Simulation summary

monoclinic WTa6C7 (C2/m) by SCAN → N(E) within ~0.4 eV of EF 0.334 states/eV per atom
monoclinic CoTi7Si8 (Pm) by LDA → N(E) within ~0.4 eV of EF 0.584 states/eV per atom
monoclinic Zr2HfN3 (C2/m), under +4.5% shear between [100] and [010] by r2SCAN → N(E) within ~0.4 eV of EF 0.300 states/eV per atom
orthorhombic NiPdPtFe (Pmm2), +3.6% isotropic strain within the (001) plane by revPBE → N(E) within ~0.4 eV of EF 0.955 states/eV per atom, spin polarization around the Fermi energy -55.87 %, maximum spin magnetic moment on a single atom 3.279 μB
trigonal Al4In2PAs5 (P3m1), under +1.8% shear between [1-100] and [11-20] by rSCAN → N(E) within ~0.4 eV of EF 0.252 states/eV per atom
orthorhombic Ti2ZrWSi8 (Amm2), at the lattice parameters of HfZrTi2Si8 by r2SCAN → N(E) within ~0.4 eV of EF 0.398 states/eV per atom
Ru2Cu5Al5 (R3), +1% biaxial strain in the (0001) plane by AM05 → N(E) within ~0.4 eV of EF 0.445 states/eV per atom
tetragonal Nb3TaBi2Ge4Sb2 (I4mm) by r²SCAN+rVV10 → N(E) within ~0.4 eV of EF 0.264 states/eV per atom